Computed values

formula & space group & case & theory & remark & result \\
\hline
Au$_2$SiSe$_3$ & Cc, #9 & - & PET-OMat-S (machine-learned potential) & without LO-TO splitting & maximum zone-center phonon frequency (no LO-TO splitting) 431 cm-1 \\
TiVBr$_6$ & P$\bar{3}$1m, #162 & - & PET-OMat-S+D3(BJ) (machine-learned potential) & - & C44 3.26 GPa; highest zone-center phonon frequency of the computed cell 282.2 cm-1; ν$_{VRH}$ 0.284 \\
cubic perovskite SrFeO3 & Pm-3m & - & PET-OMat-S (machine-learned potential) & - & average volume per atom 11.9 Å³/atom \\
MoRh & P2$_1$/m, #11 & - & r2SCAN meta-GGA & - & near-Fermi-level density of states (DOS, window half-width ≈ 0.2 eV) 0.757 states/eV per atom; ⟨v$_F$⟩ 5.248 10⁵ m/s; unscreened plasma energy averaged over polarisation directions 7.061 eV; ρ$_{0λ}$ averaged over transport directions 6.305 10⁻¹⁶ Ω m² \\
GeSb$_2$S$_2$Te$_2$ & R3m, #160 & - & optB88-vdW & - & Hill-averaged shear modulus G$_H$ 21.00 GPa; Young's modulus (Voigt–Reuss–Hill average) 52.49 GPa; C11 83.46 GPa; C12 25.46 GPa; C13 22.83 GPa; C33 35.07 GPa \\
ordered Mg$_{0.25}$Hg$_{0.5}$Zn$_{0.25}$Te & Pmm2, #25 & - & r2SCAN meta-GGA & - & hole conductivity effective mass (directional harmonic mean) 0.160 m_e \\
SrZnGaGe$_2$ & I$\bar{4}$m2, #119 & - & HSE06 hybrid DFT & - & C33 81.04 GPa; C44 34.52 GPa; ν$_{VRH}$ 0.318 \\
HfTeSe & C2/m & at 2 GPa & r2SCAN+D3(BJ) & - & lowest optical-branch frequency at the BZ center (negative for an imaginary mode) 60.48 cm-1 \\